DFT results

One impact of a neutral 25 eV Kr atom on Cl-modified Si(100) (10.2 Cl nm⁻² added to the bare p(2×2) buckled-dimer reconstruction) (normal incidence aimed 1.55 Å from one Cl and 1.81 Å from another, these lying 0.7 Å and 1.9 Å below the top respectively, slab at 0 K, at F_max on the projectile) was studied in r2SCAN molecular dynamics (remark: one trajectory, not a mean), where its force on the bombarding species equals 12.5 eV/Å, its internuclear distance between the projectile and the closest Cl atom equals 2.12 Å, its depth z of the projectile (z = 0 at the topmost host atom, z > 0 below) equals -0.38 Å and its kinetic energy carried by the projectile equals 18.72 eV.
Within r2SCAN molecular dynamics, one impact of a neutral 25 eV Ar atom on fluorinated monoclinic HfO2(-111), with 18.3 F per nm² (incident at 30° from the normal, on a line that passes 1.72 Å from F 1.0 Å above the top and 1.09 Å from Hf 0.5 Å below the top, slab at 0 K, at the moment of the greatest force on the projectile) (remark: one trajectory, not a mean) is found to have a force on the bombarding species of 25.5 eV/Å, an internuclear distance between the projectile and the closest Hf atom of 1.88 Å, a depth z of the projectile (z = 0 at the topmost host atom, z > 0 below) of -1.22 Å and a kinetic energy carried by the projectile of 13.59 eV.